Calculated properties

SiClI2* → SiI2* + Cl* step on the Si-terminated IrSi(011) slab (axes b < a < c)
functional: optB88-vdW//rev-vdW-DF2
remark: the same calculation in rev-vdW-DF2 missed its lab check; the saddle has no imaginary mode on a rigid slab
forward activation barrier from the adsorbed reactant: 0.13 eV

N–Si bond scission of SiN* to N* + Si* over the Si termination of tetragonal WSi2(112)
functional: optB88-vdW//rev-vdW-DF2
remark: the same calculation in rev-vdW-DF2 missed its lab check; the surface itself rearranges; the saddle has no imaginary mode on a rigid slab
forward activation barrier from the adsorbed reactant: 0.58 eV

breakdown of RhCl(CO) already adsorbed on Al/Rh-terminated RhAl(110) into RhCl* and CO*
functional: r2SCAN+rVV10//rev-vdW-DF2
remark: the same calculation in rev-vdW-DF2 missed its lab check
forward activation barrier from the adsorbed reactant: 0.84 eV

reaction MoH2(EtCp)* → MoH2* + (EtCp)* on Mo(110)
functional: optB88-vdW//rev-vdW-DF2
remark: the same calculation in rev-vdW-DF2 missed its lab check; a much lower path may exist; DFT didn't follow the whole path
forward activation barrier from the adsorbed reactant: 1.61 eV

dissociation of adsorbed Ti(NH)F into adsorbed Ti(NH) and F on the N/Ti-terminated TiN(100) surface
functional: r2SCAN+rVV10//rev-vdW-DF2
remark: the same calculation in rev-vdW-DF2 missed its lab check
forward activation barrier from the adsorbed reactant: 2.20 eV

dissociation of TiF4* into TiF3* and F* on the Si-terminated C54 TiSi2(111) surface precovered with 17.6 Ti atoms/nm², periodic surface cell of 1.36 square nanometres
functional: r2SCAN+rVV10//rev-vdW-DF2
remark: the same calculation in rev-vdW-DF2 missed its lab check on clean surfaces' barriers; the program warned about an electronic state; the saddle has no imaginary mode on a rigid slab
forward activation barrier from the adsorbed reactant: 0.17 eV

the reaction Ta(CH3)2Cl* → Ta(CH3)Cl* + CH3* on Al-terminated Al3Ta(110)
functional: rev-vdW-DF2
remark: this method missed its lab check; the saddle is mainly another motion than the bond's breaking
forward activation barrier from the adsorbed reactant: 0.57 eV

reaction Ni(tmeda)Cl2* → Ni(CH3N(CH2)CH2CH2N(CH3)CH3)Cl2* + H* on Al/Ni-terminated NiAl(110) precovered with 6.1 Cl per nm², 1.64 nm² cell, tmeda: tetramethylethylenediamine
functional: optB88-vdW//rev-vdW-DF2
remark: the same calculation in rev-vdW-DF2 missed its lab check on clean surfaces' barriers; the search may have missed a lower arrangement of the layer; the barrier may be too low, as DFT didn't follow the whole path
forward activation barrier from the adsorbed reactant: 1.36 eV
transition-state destabilisation relative to the clean surface, both energies referenced to the gas (positive = less stable): -0.39 eV

CH3C(C)(CH3)NH2(ads) → CH3C(C)CH3(ads) + NH2(ads) on Rh(111)
functional: optB88-vdW//rev-vdW-DF2
remark: the same calculation in rev-vdW-DF2 missed its lab check
forward activation barrier from the adsorbed reactant: 0.97 eV

CH3N(CH2)CH2C(CH2)O(ads) → CH2C(CH2)O(ads) + CH3NCH2(ads) on Cu(111)
functional: rev-vdW-DF2
remark: this method missed its lab check
forward activation barrier from the adsorbed reactant: 1.19 eV

CHNH2* → NH2* + CH* on the Mo/N-terminated β-Mo2N(001) surface
functional: RPBE//rev-vdW-DF2
forward activation barrier from the adsorbed reactant: 0.47 eV

*BNB → *BN + *B over Ir(211)
functional: r2SCAN+rVV10//rev-vdW-DF2
remark: the same calculation in rev-vdW-DF2 missed its lab check
forward activation barrier from the adsorbed reactant: 1.13 eV

RuSi(110) (CsCl type, Ru/Si-terminated): cyclo[CH(SiI2)CHCHCHCH]* → cyclo[CH(SiI)CHCHCHCH]* + I*
functional: RPBE//rev-vdW-DF2
forward activation barrier from the adsorbed reactant: 0.23 eV

Al(CH3)3(ads) → Al(CH3)2(ads) + CH3(ads) on θ-CuAl2(001) (Al termination, CH3 precoverage 6.8 nm⁻²), periodic surface cell of 1.46 square nanometres
functional: RPBE//rev-vdW-DF2
remark: the surface itself rearranges; the layer rearranges into a higher form than its reference, and a lower one may exist; the reactant is unbound in this method, so this means little
forward activation barrier from the adsorbed reactant: 2.19 eV

reaction Ru(EtCp)(dmpd)* → Ru(CH3C(CH)CHC(CH2)CH3)(EtCp)* + H* on Ru(0001), dmpd: 2,4-dimethylpentadienyl
functional: RPBE//rev-vdW-DF2
remark: an adsorbed state has a lower form, perhaps behind a barrier; the reactant is unbound in this method, so this means little
forward activation barrier from the adsorbed reactant: 1.07 eV

the reaction SiClN(C(CH3)(NCH3))(CH3)* → SiN(C(CH3)(NCH3))(CH3)* + Cl* on Si-terminated NiSi2(111)
functional: rev-vdW-DF2
remark: this method missed its lab check
forward activation barrier from the adsorbed reactant: 0.55 eV

splitting of Al(C2H5)2Cl* into Al(C2H5)Cl* and C2H5* on the RuAl(100) surface with aluminum as the outermost layer
functional: RPBE//rev-vdW-DF2
remark: the saddle has no imaginary mode on a rigid slab
forward activation barrier from the adsorbed reactant: 0.49 eV
transition-state level on the energy profile, with the gas-phase reactant as zero: -0.26 eV

*WHCl5 → *WCl5 + *H over W(110)
functional: optB88-vdW//rev-vdW-DF2
remark: the same calculation in rev-vdW-DF2 missed its lab check; a pose with a barely broken bond is lower; the saddle is mainly another motion than the bond's breaking
forward activation barrier from the adsorbed reactant: 0.01 eV

reaction cyclo[CH2CH2CH2CHCH]* → cyclo[CH2CH2CHCHCH]* + H* on N-terminated ε-TaN(10-11)
functional: optB88-vdW//rev-vdW-DF2
remark: the same calculation in rev-vdW-DF2 missed its lab check
forward activation barrier from the adsorbed reactant: 0.67 eV
transition-state level on the energy profile, with the gas-phase reactant as zero: -1.34 eV

breakdown of SiClN(CH3)2 already adsorbed on Ni/Si-terminated NiSi(111) into N(CH3)2* and SiCl*
functional: rev-vdW-DF2
remark: this method missed its lab check; the surface itself rearranges; the saddle has no imaginary mode on a rigid slab; the barrier may be too low, as DFT didn't follow the whole path
forward activation barrier from the adsorbed reactant: 0.43 eV

elementary step Co(CO)3(NO)* → Co(CO)3* + NO* over the Si termination of CoSi2(111) in the presence of preadsorbed oxygen (2.7 atoms/nm²), periodic surface cell of 1.12 square nanometres
functional: optB88-vdW//rev-vdW-DF2
remark: the same calculation in rev-vdW-DF2 missed its lab check on clean surfaces' barriers; the surface itself rearranges; DFT didn't follow the whole path
forward activation barrier from the adsorbed reactant: 0.72 eV
Ea,rev (from separately adsorbed products): 2.72 eV
transition-state level on the energy profile, with the gas-phase reactant as zero: 0.06 eV

reaction SiBr4* → SiBr3* + Br* on Si-terminated ZrSi2(021) (axes c < a < b)
functional: r2SCAN+rVV10//rev-vdW-DF2
remark: the same calculation in rev-vdW-DF2 missed its lab check
forward activation barrier from the adsorbed reactant: 0.26 eV
transition-state level on the energy profile, with the gas-phase reactant as zero: -0.24 eV

the reaction ScCp3* → Sc(cyclo[CCHCHCHCH])Cp2* + H* on Al/Sc-terminated Al3Sc(111)
functional: rev-vdW-DF2
remark: this method missed its lab check; a lower path, on which other bonds change too, may exist
forward activation barrier from the adsorbed reactant: 1.03 eV
transition-state level on the energy profile, with the gas-phase reactant as zero: -0.44 eV

reaction cyclo[CH2CH2CH2CH2CH2CH]* → cyclo[CH2CH2CH2CH2CHCH]* + H* on Si-terminated TiSi(210) (axes b < c < a)
functional: optB88-vdW//rev-vdW-DF2
remark: the same calculation in rev-vdW-DF2 missed its lab check
forward activation barrier from the adsorbed reactant: 0.82 eV